1. rhombohedral YRh$_{4}$Ga$_{2}$Al (R-3m, rhombohedral): r2SCAN+SOC density of states within about 0.4 eV of the Fermi energy 0.270 states/eV per atom